crystal; case; theory; remark; removal energy of the most easily removed site found, with surface species providing any ligands [eV]
Ge(111) whose top Ge atoms each carry one Cl, after 2.4 O per nm² have adsorbed; removal of one surface atom as GeO(g), surface unit cell of 1.25 nm²; rev-vdW-DF2//r²SCAN+rVV10; "not checked against measurements; a rebuilt layer, which a real surface needn't reach; an upper bound"; 1.75
HF-loaded (6.1 per nm²) GaN(10-10) with one NH2 bound to each top Ga and one H bound to each top N; removal of one surface atom as NH3(g), surface unit cell of 0.99 nm²; HSE06//r²SCAN+rVV10; "not checked against measurements; an upper bound"; 0.41
Si(100)-(2×1), with one Br on each dimer atom, after replacing 5.1 Br per nm² by F; removal of one surface atom as SiF4(g), 1.18 nm² cell; rev-vdW-DF2//r²SCAN+rVV10; "not checked against measurements; an upper bound"; 4.22
initially bare diamond(100), with symmetric dimers (2×1), after adsorbing 15.8 HF per nm²; removal of one surface atom as CF4(g), 1.01 nm² cell; rev-vdW-DF2//r²SCAN+rVV10; "not checked against measurements; an upper bound; r2SCAN+rVV10's magnetism here may be an artefact"; 4.98
initially clean Nb(110) after adsorption of 13.0 O atoms per nm²; removal of one surface atom as Nb(g), surface unit cell of 0.92 nm²; RPBE//r²SCAN+rVV10; "not checked against measurements; an upper bound"; 6.19
ZrN(100) slab, initially bare, with O surface coverage of 28.6 atoms per square nanometre; removal of one surface atom as ZrO2(g), surface unit cell of 0.84 nm²; RPBE//r²SCAN+rVV10; "not checked against measurements; a rebuilt layer, which a real surface needn't reach; an upper bound; its electronic state is in doubt; the slab may be too thin"; 7.66
rearranged form of amorphous Si3N4 with F and NH, after adsorbing 6.9 HF per nm²; removal of one surface atom as SiF4(g), 1.16 nm² cell; rev-vdW-DF2//r²SCAN+rVV10; "not checked against measurements; a rebuilt layer, which a real surface needn't reach; an upper bound; one patch of a glass that a learned potential made"; 3.34